compound	theory	remark	result
lone Ru atom adsorbed on Cu(111) with both in-plane lattice constants expanded by 1.5%	r2SCAN+rVV10	not checked against measurements	hopping diffusion barrier E_hop along the lowest-barrier direction 0.026 eV
oxygen adatom on tungsten (110)	r2SCAN+rVV10	this method missed its lab check on barriers	hopping diffusion barrier E_hop along the lowest-barrier direction 0.589 eV
a single Pt adatom on Ru(0001), with a full layer of H in fcc hollows	RPBE	the same calculation in r2SCAN+rVV10 missed its lab check on barriers; the adatom is metastable, as it's lower once it enters or rearranges the surface	hopping diffusion barrier E_hop along the lowest-barrier direction 0.009 eV
single copper adatom on Mo(110) whose surface layer is a quarter Ta	r2SCAN+rVV10	not checked against measurements; the added element's arrangement is assumed	hopping diffusion barrier E_hop along the lowest-barrier direction 0.385 eV
Rh(110) with a single Rh adatom	r2SCAN+rVV10	this method missed its lab check on barriers; functionals disagree on its spin; the slab's magnetism may be an artefact	hopping diffusion barrier E_hop along the lowest-barrier direction 0.591 eV; adatom migration barrier for hopping in the second most favourable direction 1.592 eV; exchange diffusion barrier with a surface atom 0.796 eV
gold adatom on iridium (111)	RPBE	the same calculation in r2SCAN+rVV10 missed its lab check on barriers	hopping diffusion barrier E_hop along the lowest-barrier direction 0.136 eV
single ruthenium adatom on Ta(110) whose surface layer is a quarter Pt	PBEsol	not checked against measurements; the added element's arrangement is assumed	hopping diffusion barrier E_hop along the lowest-barrier direction 1.071 eV; exchange diffusion barrier with a surface atom 0.897 eV
Ge adatom on bare TiN(100)	RPBE	the same calculation in r2SCAN+rVV10 missed its lab check on barriers; the program warned about an electronic state	hopping diffusion barrier E_hop along the lowest-barrier direction 0.695 eV